Calculations on BaF3 [Pmmn] with DFT-r2SCAN yield an electron effective mass m* of 12.00 m_e.
Calculations on O12Tm6U [R-3] with DFT-r2SCAN yield an elastic stiffness C15 of 6.9 GPa.
With r²SCAN+U, we obtain for CrF4Sr [I4/mcm] a Cr magnetic moment of 3.07 Bohr magnetons.
With DFT-r2SCAN, we obtain for La2Pt15Ag2 [R-3m] a 5d-projected local density of states at the Fermi level per eV per lanthanum atom of 0.21, a 4f-projected local density of states at the Fermi level per eV per lanthanum atom of 0.052, a 5d-projected local density of states at the Fermi level per eV per platinum atom of 0.70 and a 4d-projected local density of states at the Fermi level per eV per silver atom of 0.062.
Calculations on BaSSe2Ti [P4/mmm] with r²SCAN+rVV10 yield a plasma frequency of 1.43 eV, a root-mean-square Fermi velocity of 2.96 ×10⁵ m/s, a bulk resistivity × electron mean free path of 78.4 ×10⁻¹⁶ Ω m², a minimum plasma frequency of 1.42 eV, a maximum plasma frequency of 1.47 eV and a resistivity scaling figure of merit ρλ for the best axis of 76.8 ×10⁻¹⁶ Ω m².
Calculations on bismuth antimonide [Pmma] with r²SCAN+rVV10 yield a mean Bader effective charge QB of Bi of 0.08 e and a mean Bader effective charge QB of Sb of -0.08 e.
Calculations on Ca2In2Zn [C2/m] with DFT-r2SCAN yield a formation energy of -0.48 eV atom⁻¹.
Calculations on CrSe4SnZn [Imma] with DFT-r2SCAN yield a ρλ figure of merit along the worst transport axis of 34.2 ×10⁻¹⁶ Ω m² and a charge-current spin polarization Pj of 6 %.
Calculations on CuPd3Pt4 [C2/m] with DFT-r2SCAN yield a reflectance at a wavelength of 450 nm of 68 %, a reflectance at a wavelength of 550 nm of 73 %, a reflectance at a wavelength of 633 nm of 76 % and a reflectance at a wavelength of 650 nm of 76 %.
Calculations on CsMg2Zn2P3 [P-4m2] with r²SCAN + spin-orbit coupling yield a valence-band spin splitting of 9 meV, a VB spin-splitting coefficient α of 0.10 eV Å and a conduction-band spin splitting of 0.00 meV.
Calculations on La3CoGa3Ge2 [P-62m] with DFT-r2SCAN yield a plasma frequency of 2.50 eV, a root-mean-square Fermi velocity of 3.75 ×10⁵ m/s, a bulk resistivity × electron mean free path of 31.1 ×10⁻¹⁶ Ω m², a minimum plasma frequency of 2.24 eV, a maximum plasma frequency of 2.94 eV and a resistivity scaling figure of merit ρλ for the best axis of 21.0 ×10⁻¹⁶ Ω m².
With DFT-r2SCAN, we obtain for GaPdTm [Pnma] a magnitude of e²qQ/h at the Ga site of 33.2 MHz and a highest nuclear quadrupole resonance frequency of gallium of 16.7 MHz.
Calculations on AgAu3Mg2 [P4/mmm] with DFT-r2SCAN yield a formation energy of -0.43 eV atom⁻¹.
Calculations on Cl6InMg2Tl [C2/c] with r²SCAN+rVV10 yield a Tl-site Vzz of -6.13 ×10²¹ V/m², an EFG asymmetry (Tl) of 0.10, a Mg-site Vzz of 1.28 ×10²¹ V/m², an EFG asymmetry (Mg) of 0.75, a magnitude of e²qQ/h at the Mg site of 6.14 MHz and a highest nuclear quadrupole resonance frequency of magnesium of 1.69 MHz.
Calculations on ordered Sc2Se2.5S0.5 [C2/m] with DFT-r2SCAN yield a reflectance at a wavelength of 450 nm of 41 %, a reflectance at a wavelength of 550 nm of 39 %, a reflectance at a wavelength of 633 nm of 34 % and a reflectance at a wavelength of 650 nm of 33 %.
With r²SCAN+U+rVV10, we obtain for Cl8Fe2Na [C2/m] a mean Bader effective charge QB of Na of 0.88 e, a mean Bader effective charge QB of Fe of 1.59 e and a mean Bader effective charge QB of Cl of -0.51 e.